Simulation summary

* clean α-Al2O3(0001), Si atom (bonded to 2 H and 2 N, and to O of the surface) of intact adsorbed SiH2(NEt2)2, surface coverage 0.73 nm⁻²: HSE06 ΔSCF on r2SCAN+rVV10 geometries (remark: its lab check passed, but had no case like this; partly dissociated, with a bond stretched by over 18%) core-level Si 2p3/2 binding energy (from the vacuum level of the adsorbate-free surface, calibrated to one measured line) 106.56 eV
* Ta2Te3 (C2/m, monoclinic), r2SCAN-relaxed structure, b < c < a: HSE06 + Boltzmann transport with a constant mean free path (remark: not checked against measurements; without dispersion, so weakly bound layers or chains may lie too far apart) transverse orbital magnetoresistance Δρ/ρ (averaged over three axes, with field times mean free path at 100 T nm) 1.5 %, transverse orbital magnetoresistance Δρ/ρ (averaged over three axes, with field times mean free path at 1000 T nm) 51 %, longitudinal orbital magnetoresistance Δρ/ρ (averaged over three axes, with field times mean free path at 100 T nm) 0.66 %, longitudinal orbital magnetoresistance Δρ/ρ (averaged over three axes, with field times mean free path at 1000 T nm) 18 %
* NbCl4 + SiCl4 abstraction channel of the gas-phase NbCl5 + SiCl3 reaction: ωB97X-D3(BJ) Hirshfeld charge on the Nb in the first product 0.67 e, Si-Cl distance (new bond in the second product) 2.02 Å, Si-Cl Mayer bond order (new bond in the second product) 1.25, Hirshfeld charge on the Si in the second product 0.34 e
* gas-phase dissociative ionization e⁻ + SiMe2F(NHSiMe3) → SiMe2F + NHSiMe3⁺ (rearranged) + 2 e⁻: B2GP-PLYP-D3(BJ)//ωB97X-D3(BJ) (remark: not checked against measurements) thermochemical threshold energy at 0 K 10.73 eV
* the reaction CF2O* → CFO* + F* on W(110): optB88-vdW//rev-vdW-DF2 (remark: not checked against measurements) reaction energy (each species adsorbed separately) -1.92 eV
* bare GaN(10-10), Cl atom (in Cl3Hf; bonded to Hf) of the adsorbed product of the step HfCl4 → HfCl3* + Cl*, coverage 1.01 per nm²: PBEsol ΔSCF on r2SCAN+rVV10 geometries (remark: its lab check passed, but had no case like this; the product may have lower forms) core-level Cl 2p3/2 binding energy (from the vacuum level of the adsorbate-free surface, calibrated to one measured line) 204.31 eV
* the aqueous cleavage of the Nb-O bond of NbO(OH)2-ONbO(OH)2 (a cluster model of Nb2O5) by HF, 3 further explicit waters, etchant at 1 mol/L, a path on which the metal first binds the new group: LC-ωPBE-D3(BJ)/SMD//B3LYP-D4 (remark: this method missed its lab check; the change with temperature is unreliable; a lower path may exist; the metal has fewer neighbors than in many solids, so may react far more easily than its film; the metal may hold too few waters; ωB97M-V's barriers on metals are below measured ones; forms with a further bridge, which can be much lower, were left out) log10 of the Eyring rate per bond in s⁻¹ (80 °C, 1 mol/L of etchant) 1.7
* porous organosilicate glass (SiCOH) with two methyl groups to three Si (modelled as Si27C18O45H54), one Ar atom, at one cell's bottleneck, centred 3.16 Å from the nearest atom of the undisturbed glass, closest contact Ar to H 3.19 Å, at the transition state: r2SCAN+rVV10 (remark: the glass is a bond-switching model; the top is approximate, as no saddle converged) Bader charge of Ar 0.00 e, largest displacement of an atom of the glass 0.08 Å, strain energy of the glass 0.00 eV